{"formula": "the reaction HF* → F* + H* on Al-terminated Al3Ti(110) precovered with 15.0 F per nm²", "case": "1.4 nm² cell", "xc": "r2SCAN+rVV10//rev-vdW-DF2", "remark": "the same calculation in rev-vdW-DF2 missed its lab check on clean surfaces' barriers; the layer has a lower arrangement that the search missed; the barrier may be too high, as the path starts above the reactants' lowest state; the surface itself rearranges; counts from the reactant's rearranged layer; the top may be too high, as its layer is in a higher form than the reactant's; may include a further rebuilding of the surface; a lower path, on which other bonds change too, may exist; the saddle is mainly another motion than the bond's breaking", "transition-state energy relative to the gas-phase reactant [eV]": 1.47, "ΔE_TS relative to the clean surface (gas-phase reference for both) [eV]": 1.61}
{"formula": "reaction HCOOH* → CHOH* + O* on Ru(10-15) precovered with 2.2 TMM per nm²", "case": "1.35 nm² cell, tmm: trimethylenemethane", "xc": "rev-vdW-DF2", "remark": "this method missed its lab check on clean surfaces' barriers; the layer has a lower arrangement that the search missed; counts from the reactant's rearranged layer; the search may have missed a lower arrangement of the layer; any barrier to entering the layer is left out", "transition-state energy relative to the gas-phase reactant [eV]": -0.49}
{"formula": "reaction chd* → cyclo[CH2CHCHCHCHCH]* + H* on Mo(110) precovered with 2.3 (EtCp) per nm²", "case": "1.75 nm² cell, chd: 1,3-cyclohexadiene", "xc": "rev-vdW-DF2", "remark": "this method missed its lab check on clean surfaces' barriers; any barrier to entering the layer is left out", "transition-state energy relative to the gas-phase reactant [eV]": -0.95}
{"formula": "fragmentation of surface-bound Al(CH3)2Cl into surface-bound Al(CH3)Cl and CH3 on Al3Sc(111) with Al/Sc termination and a pre-existing Sc adlayer of 10.3 atoms nm⁻²", "case": "1.16 nm² cell", "xc": "rev-vdW-DF2", "remark": "this method missed its lab check on clean surfaces' barriers; the barrier may be too high, as the path starts above the reactants' lowest state", "transition-state energy relative to the gas-phase reactant [eV]": -2.31}
{"formula": "the reaction CoCp2* → Co(cyclo[CCHCHCHCH])(Cp)* + H* on Co/Si-terminated CoSi(100) precovered with 3.8 I per nm²", "case": "1.56 nm² cell", "xc": "RPBE//rev-vdW-DF2", "remark": "the search may have missed a lower arrangement of the layer; any barrier to entering the layer is left out", "transition-state energy relative to the gas-phase reactant [eV]": -0.15}
{"formula": "reaction Ru(chd)(CO)3* → Ru(cyclo[CH2CHCHCHCHCH])(CO)3* + H* on Al-terminated RuAl(100) precovered with 1.9 CH3CH(CH2)CH3 per nm²", "case": "1.61 nm² cell, chd: 1,3-cyclohexadiene", "xc": "RPBE//rev-vdW-DF2", "remark": "any barrier to entering the layer is left out", "transition-state energy relative to the gas-phase reactant [eV]": 1.80}
{"formula": "dissociation of SiCl3N(C(CH3)(NCH3))(CH3)* into Me-amd* and SiCl3* on Co/Si-terminated CoSi2(110)", "case": "Me-amd: N,N'-dimethylacetamidinate", "xc": "RPBE//rev-vdW-DF2", "remark": "the saddle is mainly another motion than the bond's breaking", "transition-state energy relative to the gas-phase reactant [eV]": 2.09}
{"formula": "H2O(a) → OH(a) + H(a) on Si-terminated t-WSi2(112) predosed to a coverage of 14.5 O atoms/nm²", "case": "1.24 nm² cell", "xc": "RPBE//rev-vdW-DF2", "remark": "the layer has a lower arrangement that the search missed; the surface itself rearranges; the layer rearranges into a higher form than its reference, and a lower one may exist; may include a further rebuilding of the surface; any barrier to entering the layer is left out; only an estimate, as no saddle converged", "transition-state energy relative to the gas-phase reactant [eV]": 0.80}
{"formula": "reaction HCOOH* → HCO* + OH* on Ir(211) precovered with 1.6 hfac per nm²", "case": "1.82 nm² cell, hfac: hexafluoroacetylacetonate", "xc": "r2SCAN+rVV10//rev-vdW-DF2", "remark": "the same calculation in rev-vdW-DF2 missed its lab check on clean surfaces' barriers; the barrier may be too high, as the path starts above the reactants' lowest state; any barrier to entering the layer is left out", "transition-state energy relative to the gas-phase reactant [eV]": -0.76}
{"formula": "reaction N2H4* → 2 NH2* on Rh(111) precovered with 1.3 hfac per nm²", "case": "1.57 nm² cell, hfac: hexafluoroacetylacetonate", "xc": "r2SCAN+rVV10//rev-vdW-DF2", "remark": "the same calculation in rev-vdW-DF2 missed its lab check on clean surfaces' barriers; any barrier to entering the layer is left out; the slab's lower magnetic state isn't used", "transition-state energy relative to the gas-phase reactant [eV]": -1.66}
{"formula": "SiH2I2* → SiH2I* + I* on Br-precovered, Si-terminated Mo3Si(110) (7.4 Br/nm²)", "case": "1.35 nm² cell", "xc": "RPBE//rev-vdW-DF2", "remark": "the layer rearranges into a higher form than its reference, and a lower one may exist; any barrier to entering the layer is left out", "transition-state energy relative to the gas-phase reactant [eV]": 3.18}
{"formula": "reaction H2* → 2 H* on Si-terminated IrSi(011) (axes b < a < c) precovered with 15.3 Si per nm²", "case": "1.57 nm² cell", "xc": "r2SCAN+rVV10//rev-vdW-DF2", "remark": "the same calculation in rev-vdW-DF2 missed its lab check on clean surfaces' barriers; the layer is metastable", "transition-state energy relative to the gas-phase reactant [eV]": 0.54}
{"formula": "the reaction Ni(iPr-amd)2* → Ni(iPr-amd)* + iPr-amd* on Al/Ni-terminated NiAl(110) precovered with 2.4 CH3 per nm²", "case": "1.64 nm² cell, iPr-amd: N,N'-diisopropylacetamidinate", "xc": "r2SCAN+rVV10//rev-vdW-DF2", "remark": "the same calculation in rev-vdW-DF2 missed its lab check on clean surfaces' barriers; any barrier to entering the layer is left out; only an estimate, as no saddle converged", "transition-state energy relative to the gas-phase reactant [eV]": -2.10}
{"formula": "elementary step *SiHCl3 → *SiCl3 + *H on Si-terminated C54-TiSi2(111) in the presence of 8.8 preadsorbed CH3 per nm²", "case": "1.36 nm² cell", "xc": "rev-vdW-DF2", "remark": "this method missed its lab check on clean surfaces' barriers; the barrier may be too high, as the path starts above the reactants' lowest state; the surface itself rearranges; the layer rearranges into a higher form than its reference, and a lower one may exist; may include a further rebuilding of the surface; a lower path, on which other bonds change too, may exist; the barrier may be too low, as DFT didn't follow the whole path", "transition-state energy relative to the gas-phase reactant [eV]": 1.21}
{"formula": "reaction Al(C2H5)3* → Al(C2H5)2* + C2H5* on Al-terminated γ-TiAl(110) precovered with 6.6 I per nm²", "case": "1.37 nm² cell", "xc": "RPBE//rev-vdW-DF2", "remark": "the surface itself rearranges; may include a further rebuilding of the surface; only an estimate, as no saddle converged", "transition-state energy relative to the gas-phase reactant [eV]": 2.47}
{"formula": "SiCl4(a) → SiCl3(a) + Cl(a) on Si-terminated t-MoSi2(112) predosed to a coverage of 14.5 F atoms/nm²", "case": "1.24 nm² cell", "xc": "rev-vdW-DF2", "remark": "this method missed its lab check on clean surfaces' barriers; the layer has a lower arrangement that the search missed; the saddle has no imaginary mode on a rigid slab; the surface itself rearranges; may include a further rebuilding of the surface; the saddle is mainly another motion than the bond's breaking", "transition-state energy relative to the gas-phase reactant [eV]": 2.80, "ΔE_TS relative to the clean surface (gas-phase reference for both) [eV]": 2.39}
{"formula": "SiHCl3* → SiCl3* + H* on Cl-precovered, Si-terminated NbSi2(10-12) (9.1 Cl/nm²)", "case": "1.53 nm² cell", "xc": "RPBE//rev-vdW-DF2", "remark": "the layer has a lower arrangement that the search missed; the surface itself rearranges; counts from the reactant's rearranged layer; the top may be too high, as its layer is in a higher form than the reactant's; the search may have missed a lower arrangement of the layer; may include a further rebuilding of the surface", "transition-state energy relative to the gas-phase reactant [eV]": 3.09}
{"formula": "reaction AlH3(N(CH3)3)* → AlH3* + N(CH3)3* on Al-terminated Al3Ta(110) precovered with 17.9 Ta per nm²", "case": "1.4 nm² cell", "xc": "optB88-vdW//rev-vdW-DF2", "remark": "the same calculation in rev-vdW-DF2 missed its lab check on clean surfaces' barriers; further bonds break past the saddle", "transition-state energy relative to the gas-phase reactant [eV]": -3.12, "ΔE_TS relative to the clean surface (gas-phase reference for both) [eV]": -2.14}
{"formula": "formation of SiH2Cl* and H* from SiH3Cl* on the Ni/Si-terminated NiSi(111) slab with Ni preadsorbed at an areal density of 7.8 nm⁻²", "case": "1.16 nm² cell", "xc": "optB88-vdW//rev-vdW-DF2", "remark": "the same calculation in rev-vdW-DF2 missed its lab check on clean surfaces' barriers; the saddle is mainly another motion than the bond's breaking", "transition-state energy relative to the gas-phase reactant [eV]": -1.33}
{"formula": "reaction H2* → 2 H* on Si-terminated PtSi(011) (axes b < a < c) precovered with 12.7 Pt per nm²", "case": "1.58 nm² cell", "xc": "r2SCAN+rVV10//rev-vdW-DF2", "remark": "the same calculation in rev-vdW-DF2 missed its lab check on clean surfaces' barriers; the layer has a lower arrangement that the search missed; the surface itself rearranges; counts from the reactant's rearranged layer; the layer is metastable", "transition-state energy relative to the gas-phase reactant [eV]": -0.32}
{"formula": "transfer of one iodine atom from AlI3* to the surface, leaving AlI2*, on IrAl(110) (Al/Ir-terminated, 2.9 preadsorbed PF3/nm²)", "case": "1.02 nm² cell", "xc": "RPBE//rev-vdW-DF2", "remark": "the saddle has no imaginary mode on a rigid slab; the layer rearranges into a higher form than its reference, and a lower one may exist", "transition-state energy relative to the gas-phase reactant [eV]": -0.57, "ΔE_TS relative to the clean surface (gas-phase reference for both) [eV]": 1.34}
{"formula": "the reaction NH3* → NH2* + H* on Si-terminated TaSi2(10-12) precovered with 7.9 N per nm²", "case": "1.53 nm² cell", "xc": "optB88-vdW//rev-vdW-DF2", "remark": "the same calculation in rev-vdW-DF2 missed its lab check on clean surfaces' barriers; the barrier may be too high, as the path starts above the reactants' lowest state; the surface itself rearranges; the layer rearranges into a higher form than its reference, and a lower one may exist; the search may have missed a lower arrangement of the layer; may include a further rebuilding of the surface; any barrier to entering the layer is left out", "transition-state energy relative to the gas-phase reactant [eV]": -0.08}